DFT results

formula, space group, method, magnetic moment [μB per atom]
BBi3N, P2, DFT-r2SCAN, 0.00
Fe4TiB8, No. 71, DFT-r2SCAN, 0.00
ScP, F-43m, DFT-r2SCAN, 0.00
SnTi2PbO6, No. 25, DFT-PBEsol, 0.00